{"compound": "anatase-type TiO2 containing 1 oxygen vacancy and 2 Ti-site Al for every 8 formula units", "system": "lowest arrangement found, (001) film at -2% biaxial strain, space group P1, the ideal anatase cell's axes a ≤ b", "method": "r2SCAN+rVV10", "remark": "this method missed its lab check; the anatase cell may be better seen as another phase, as it has trigonal-prismatic sites; the anatase cell is partly reconstructed; functionals give different forms of the anatase cell; r2SCAN+rVV10 missed a lab check of how strain shifts anatase's soft mode", "soft phonon frequency for polarization along c [1/cm]": 317, "soft-mode fraction of the ionic dielectric constant along c": 0.18}